DFT results

Fe₂Ge (100) (space group I4/mmm), thickness t = 7.6 Å by r²SCAN => electronic DOS in a window of about ±0.2 eV centered on the Fermi energy 0.525 states/eV per atom, spin polarization near the Fermi level -27.12 %, maximum spin magnetic moment on a single atom 2.920 μB
AgAl₃Fe₂ (space group P4/mmm) by r²SCAN => electronic DOS in a window of about ±0.2 eV centered on the Fermi energy 0.693 states/eV per atom, spin polarization near the Fermi level -67.45 %, maximum spin magnetic moment on a single atom 0.599 μB